Simulation summary

Calculations on Ag2ZnGa (P4/mmm) with r2SCAN yield an absorption of a small sphere in water (400 to 700 nm) of 10 μm²/μm³ and an absorption of a small sphere in water (700 to 1350 nm) of 2.6 μm²/μm³. Calculations on LaMg2Zn2Ga2 (R-3m) with r2SCAN yield an absorption of a small sphere in water (400 to 700 nm) of 11 μm²/μm³ and an absorption of a small sphere in water (700 to 1350 nm) of 4.4 μm²/μm³. Calculations on YNi4Rh (Cmmm) with r2SCAN yield an absorption of a small sphere in water (400 to 700 nm) of 15 μm²/μm³ and an absorption of a small sphere in water (700 to 1350 nm) of 3.9 μm²/μm³. With r2SCAN, we obtain for ordered Hf0.5Zr2.5C2 (C2/m) an absorption of a small sphere in water (400 to 700 nm) of 16 μm²/μm³ and an absorption of a small sphere in water (700 to 1350 nm) of 6.0 μm²/μm³. With r2SCAN, we obtain for WNi2Si3 (Pmc2_1) an absorption of a small sphere in water (400 to 700 nm) of 10 μm²/μm³ and an absorption of a small sphere in water (700 to 1350 nm) of 5.3 μm²/μm³. With r2SCAN, we obtain for Sc3Ni2Al (Fd-3m) an absorption of a small sphere in water (400 to 700 nm) of 17 μm²/μm³ and an absorption of a small sphere in water (700 to 1350 nm) of 4.4 μm²/μm³. Calculations on MgPt4 (I4/m) with r2SCAN yield an absorption of a small sphere in water (400 to 700 nm) of 11 μm²/μm³ and an absorption of a small sphere in water (700 to 1350 nm) of 3.3 μm²/μm³. Calculations on ScCo3Si7 (R-3c) with r2SCAN yield an absorption of a small sphere in water (400 to 700 nm) of 7.8 μm²/μm³ and an absorption of a small sphere in water (700 to 1350 nm) of 2.7 μm²/μm³. With r2SCAN, we obtain for Hf2AlSn (P2_1/m) an absorption of a small sphere in water (400 to 700 nm) of 14 μm²/μm³ and an absorption of a small sphere in water (700 to 1350 nm) of 5.7 μm²/μm³. Calculations on Sr2LaYS4 (P2/m) with r2SCAN+rVV10 yield an absorption of a small sphere in water (400 to 700 nm) of 13 μm²/μm³ and an absorption of a small sphere in water (700 to 1350 nm) of 37 μm²/μm³. Calculations on Y5Ir2Au (I4/mcm) with r2SCAN yield an absorption of a small sphere in water (400 to 700 nm) of 19 μm²/μm³ and an absorption of a small sphere in water (700 to 1350 nm) of 4.9 μm²/μm³. With r2SCAN, we obtain for La2ScZrP4 (P2/m) an absorption of a small sphere in water (400 to 700 nm) of 12 μm²/μm³ and an absorption of a small sphere in water (700 to 1350 nm) of 5.6 μm²/μm³. Calculations on Cu2Zn3 (Fdd2) with r2SCAN yield an absorption of a small sphere in water (400 to 700 nm) of 10 μm²/μm³ and an absorption of a small sphere in water (700 to 1350 nm) of 3.4 μm²/μm³. With r2SCAN, we obtain for trivanadium tetrasulfide (C2/m) an absorption of a small sphere in water (400 to 700 nm) of 11 μm²/μm³ and an absorption of a small sphere in water (700 to 1350 nm) of 4.6 μm²/μm³. Calculations on Y2Zn3Ge (Pmm2) with r2SCAN yield an absorption of a small sphere in water (400 to 700 nm) of 22 μm²/μm³ and an absorption of a small sphere in water (700 to 1350 nm) of 8.1 μm²/μm³. With r2SCAN, we obtain for Mg2Ag5Ga5 (C2/m) an absorption of a small sphere in water (400 to 700 nm) of 10 μm²/μm³ and an absorption of a small sphere in water (700 to 1350 nm) of 2.0 μm²/μm³. Calculations on YMnCoB2 (I-4m2) with r2SCAN yield an absorption of a small sphere in water (400 to 700 nm) of 16 μm²/μm³ and an absorption of a small sphere in water (700 to 1350 nm) of 5.3 μm²/μm³. Calculations on MgNb2Rh3 (P4/mmm) with r2SCAN yield an absorption of a small sphere in water (400 to 700 nm) of 12 μm²/μm³ and an absorption of a small sphere in water (700 to 1350 nm) of 5.0 μm²/μm³. Calculations on SmPdTl (P-62m) with r2SCAN yield an absorption of a small sphere in water (400 to 700 nm) of 14 μm²/μm³ and an absorption of a small sphere in water (700 to 1350 nm) of 5.9 μm²/μm³. With r2SCAN+rVV10, we obtain for Sc4SbTe4 (C2/m) an absorption of a small sphere in water (400 to 700 nm) of 12 μm²/μm³ and an absorption of a small sphere in water (700 to 1350 nm) of 3.8 μm²/μm³. Calculations on Y2Ni2Ga (Cmmm) with r2SCAN yield an absorption of a small sphere in water (400 to 700 nm) of 19 μm²/μm³ and an absorption of a small sphere in water (700 to 1350 nm) of 5.7 μm²/μm³. With r2SCAN+rVV10, we obtain for Pt2RhSe6 (C2/m) an absorption of a small sphere in water (400 to 700 nm) of 12 μm²/μm³ and an absorption of a small sphere in water (700 to 1350 nm) of 5.1 μm²/μm³. Calculations on Ca6Zn5Ge (Cmmm) with r2SCAN yield an absorption of a small sphere in water (400 to 700 nm) of 31 μm²/μm³ and an absorption of a small sphere in water (700 to 1350 nm) of 6.0 μm²/μm³. Calculations on CeRhAsN (P4/nmm) with r2SCAN yield an absorption of a small sphere in water (400 to 700 nm) of 14 μm²/μm³ and an absorption of a small sphere in water (700 to 1350 nm) of 4.5 μm²/μm³. Calculations on Ag6InSb (Pmm2) with r2SCAN yield an absorption of a small sphere in water (400 to 700 nm) of 16 μm²/μm³ and an absorption of a small sphere in water (700 to 1350 nm) of 4.3 μm²/μm³. Calculations on Cu11P3 (Amm2) with r2SCAN yield an absorption of a small sphere in water (400 to 700 nm) of 15 μm²/μm³ and an absorption of a small sphere in water (700 to 1350 nm) of 4.4 μm²/μm³. Calculations on Sc2MnRh5B2 (P4/mbm) with r2SCAN yield an absorption of a small sphere in water (400 to 700 nm) of 14 μm²/μm³ and an absorption of a small sphere in water (700 to 1350 nm) of 4.2 μm²/μm³. Calculations on Zr5Zn4Ga (P4/mmm) with r2SCAN yield an absorption of a small sphere in water (400 to 700 nm) of 13 μm²/μm³ and an absorption of a small sphere in water (700 to 1350 nm) of 4.1 μm²/μm³. Calculations on CoNi3P2 (Ibam) with r2SCAN yield an absorption of a small sphere in water (400 to 700 nm) of 16 μm²/μm³ and an absorption of a small sphere in water (700 to 1350 nm) of 5.9 μm²/μm³. With r2SCAN+rVV10, we obtain for BaCuSe2 (P4/nmm) an absorption of a small sphere in water (400 to 700 nm) of 9.5 μm²/μm³ and an absorption of a small sphere in water (700 to 1350 nm) of 19 μm²/μm³. With r2SCAN, we obtain for ordered Mg0.5Zn0.5Al3 (Amm2) an absorption of a small sphere in water (400 to 700 nm) of 3.7 μm²/μm³ and an absorption of a small sphere in water (700 to 1350 nm) of 1.1 μm²/μm³. Calculations on ReIr (P-6m2) with r2SCAN yield an absorption of a small sphere in water (400 to 700 nm) of 5.9 μm²/μm³ and an absorption of a small sphere in water (700 to 1350 nm) of 5.2 μm²/μm³.